{"formula": "Hf4IrAs", "sg": "P4/mcc", "case": "(101) surface plane, thickness t = 6.3 Å", "xc": "r²SCAN", "average nearest-neighbor distance ⟨dNN⟩ [Å]": 2.668, "film thickness t from the outermost nuclear positions [Å]": 4.896, "separation of the closest pair of atoms [Å]": 2.599}
{"formula": "ZrSnTe4", "sg": "Cmc21", "case": "freestanding sheet, number of layers: 1", "xc": "r2SCAN+D3(BJ)", "average nearest-neighbor distance ⟨dNN⟩ [Å]": 2.829, "z_max − z_min of the atomic positions [Å]": 7.593, "unit-cell edge length a [Å]": 4.070, "b-axis lattice constant [Å]": 11.43}
{"formula": "Ca4N2BrI", "sg": "R-3m", "case": "(11-20) surface, 7.4 Å film", "xc": "HSE06", "average nearest-neighbor distance ⟨dNN⟩ [Å]": 2.489, "film thickness t from the outermost nuclear positions [Å]": 7.049, "separation of the closest pair of atoms [Å]": 2.224}
{"formula": "Pt7Au2", "sg": "P-31m", "case": "(0001) surface plane, thickness t = 20.6 Å", "xc": "r²SCAN", "average nearest-neighbor distance ⟨dNN⟩ [Å]": 2.784, "film thickness t from the outermost nuclear positions [Å]": 18.55, "separation of the closest pair of atoms [Å]": 2.740}
{"formula": "Cs2LiSb", "sg": "Cmcm", "case": "(010) surface, 13.1 Å film", "xc": "HSE06", "average nearest-neighbor distance ⟨dNN⟩ [Å]": 3.173, "film thickness t from the outermost nuclear positions [Å]": 12.65, "separation of the closest pair of atoms [Å]": 2.598}
{"formula": "RuO2", "sg": "P42/mnm", "case": "(100) surface plane, thickness t = 4.5 Å", "xc": "PBEsol", "average nearest-neighbor distance ⟨dNN⟩ [Å]": 1.888, "film thickness t from the outermost nuclear positions [Å]": 3.958, "separation of the closest pair of atoms [Å]": 1.885}
{"formula": "SrMg2Ag4", "case": "(100) thin film, film thickness ~11 Å, plane indexed on the ordered lattice, Zn replacing the outermost Ag atoms", "xc": "PBEsol", "average nearest-neighbor distance ⟨dNN⟩ [Å]": 2.765, "z_max − z_min of the atomic positions [Å]": 9.482, "distance from a substituent to the closest unsubstituted atom of the slab [Å]": 2.589}
{"formula": "Hf2VS4Se2", "sg": "C2/m", "case": "sheet, 1 layer", "xc": "r2SCAN+D3(BJ)", "average nearest-neighbor distance ⟨dNN⟩ [Å]": 2.475, "z_max − z_min of the atomic positions [Å]": 3.165, "unit-cell edge length a [Å]": 3.606, "b-axis lattice constant [Å]": 18.49}
{"formula": "UPtIn", "sg": "P-62m", "case": "(10-10) surface plane, thickness t = 18.9 Å", "xc": "PBEsol", "average nearest-neighbor distance ⟨dNN⟩ [Å]": 2.804, "film thickness t from the outermost nuclear positions [Å]": 17.22, "separation of the closest pair of atoms [Å]": 2.736}
{"formula": "TiPd4", "sg": "I4/m", "case": "(001) surface, 3.8 Å film", "xc": "r²SCAN", "average nearest-neighbor distance ⟨dNN⟩ [Å]": 2.461, "film thickness t from the outermost nuclear positions [Å]": 1.999, "separation of the closest pair of atoms [Å]": 2.461}
{"formula": "Mn2As", "sg": "F-43m", "case": "(110) surface plane, thickness t = 7.7 Å", "xc": "PBEsol", "remark": "doubtful", "average nearest-neighbor distance ⟨dNN⟩ [Å]": 2.331, "film thickness t from the outermost nuclear positions [Å]": 6.088, "separation of the closest pair of atoms [Å]": 2.274}
{"formula": "Pb2CdS3", "sg": "Immm", "case": "(001) surface, 6.1 Å film", "xc": "r²SCAN", "average nearest-neighbor distance ⟨dNN⟩ [Å]": 2.759, "film thickness t from the outermost nuclear positions [Å]": 3.925, "separation of the closest pair of atoms [Å]": 2.695}
{"formula": "TiHfNbC3", "sg": "I4mm", "case": "(110) surface, 4.5 Å film", "xc": "r²SCAN", "average nearest-neighbor distance ⟨dNN⟩ [Å]": 2.147, "film thickness t from the outermost nuclear positions [Å]": 2.268, "separation of the closest pair of atoms [Å]": 2.093}
{"formula": "CaZnSi", "sg": "P63/mmc", "case": "(11-20) surface, 8.4 Å film", "xc": "r²SCAN", "average nearest-neighbor distance ⟨dNN⟩ [Å]": 2.574, "film thickness t from the outermost nuclear positions [Å]": 6.391, "separation of the closest pair of atoms [Å]": 2.315}
{"formula": "RuCo2Ag", "sg": "P3m1", "case": "(11-20) surface, 3.9 Å film", "xc": "r²SCAN", "average nearest-neighbor distance ⟨dNN⟩ [Å]": 2.425, "film thickness t from the outermost nuclear positions [Å]": 2.977, "separation of the closest pair of atoms [Å]": 2.256}
{"formula": "ZnAl", "sg": "P4/mmm", "case": "(110) surface, 6.0 Å film", "xc": "r²SCAN", "average nearest-neighbor distance ⟨dNN⟩ [Å]": 2.769, "film thickness t from the outermost nuclear positions [Å]": 4.043, "separation of the closest pair of atoms [Å]": 2.757}